Calculated properties

* LaPt5 [P6/mmm]: SCAN (remark: doubtful: it includes the strain energy of another functional's geometry) formation energy -0.90 eV/atom
* Sb2Se2Te [R3m], two-dimensional structure, 1 monolayer: DFT (LDA) (remark: doubtful: it includes the strain energy of another functional's geometry) formation energy -0.15 eV/atom
* magnesium metasilicate [R32]: MS2 (remark: doubtful: it includes the strain energy of another functional's geometry) formation energy -2.62 eV/atom [measured: MgSiO3 (enstatite, Pbca): formation enthalpy -1545.6 kJ/mol (298 K, assessed for consistency with phase equilibria)]
* TlIn2P3 [P3m1]: AM05 (remark: doubtful: it includes the strain energy of another functional's geometry) formation energy -0.07 eV/atom
* Sb8Se5S7 [Pm]: r2SCAN+rVV10 (remark: doubtful: it includes the strain energy of another functional's geometry) formation energy -0.33 eV/atom
* Au2Hg6S3O [Pmm2]: DFT (LDA) (remark: doubtful: it includes the strain energy of another functional's geometry) formation energy -0.05 eV/atom
* ZrSSe [P3m1]: PET-OMAD-S+D3(BJ) (machine-learned potential) formation energy -1.51 eV/atom
* LuSc2TaO7 [C222_1]: MACE-MPA-0 (machine-learned potential) formation energy -3.52 eV/atom